Task: estimate the r2SCAN molecular dynamics result for one impact of a neutral 50 eV Ar atom on α-quartz SiO2(0001) with 9.7 geminal silanols per nm², after 9.7 exchanges per nm² of OH for F (incident along the normal, on a line that passes 1.19 Å from F 1.3 Å above the top and 1.39 Å from Si at the top, slab at 0 K, depths below the host's highest atom, negative above it) (remark: one trajectory, not a mean).
Answer: distance from the projectile to its nearest atom (at 0.8 fs) 3.25 Å, distance from the projectile to its nearest atom (at 5 fs) 2.65 Å, distance from the projectile to its nearest atom (at 9.2 fs) 2.10 Å, distance from the projectile to its nearest atom (at 13.5 fs) 1.68 Å, distance from the projectile to its nearest atom (at 18.2 fs) 1.66 Å and distance from the projectile to its nearest atom (at 23.2 fs) 2.09 Å

Task: estimate the r2SCAN molecular dynamics result for one impact of a neutral 25 eV Ne atom on rearranged form of amorphous Si3N4 with F and NH (incident along the normal, aimed at a point 0.1 Å from the highest Si atom, on a line that passes 0.69 Å from F 0.6 Å above the top and 0.10 Å from Si 0.8 Å below the top, slab at 0 K, depths below the host's highest atom, negative above it) (remark: one trajectory, not a mean; a learned potential made the glass).
Answer: distance from the projectile to its nearest atom (at 0.8 fs) 2.82 Å, distance from the projectile to its nearest atom (at 5 fs) 2.20 Å, distance from the projectile to its nearest atom (at 9.3 fs) 1.61 Å, distance from the projectile to its nearest atom (at 13.2 fs) 1.34 Å, distance from the projectile to its nearest atom (at 15.8 fs) 1.47 Å and distance from the projectile to its nearest atom (at 22.7 fs) 2.05 Å

Q: What does r2SCAN molecular dynamics give for one impact of a neutral 50 eV Kr atom on clean m-HfO2(-111) (θ = 0° from the surface normal, impact parameter b = 0.80 Å (O, depth 1.2 Å) and 1.59 Å (Hf, depth 1.2 Å), T_slab = 0 K, depth = 0 at the topmost host atom, negative above) (remark: one trajectory, not a mean)?
A: The distance from the projectile to its nearest atom (at 35.7 fs) is 1.82 Å, the distance from the projectile to its nearest atom (at 42.8 fs) is 1.97 Å, the distance from the projectile to its nearest atom (at 141.3 fs) is 2.32 Å, the distance from the projectile to its nearest atom (at 263.6 fs) is 2.56 Å, the distance from the projectile to its nearest atom (at 372.1 fs) is 3.09 Å and the distance from the projectile to its nearest atom (at 492.1 fs) is 4.12 Å.